Crystal, Space group, Theory, Lattice parameter a [Å], Unit cell dimension b [Å], c [Å]
alpha-Nb2C, Pnma, HSE, 10.907, 3.072, 4.957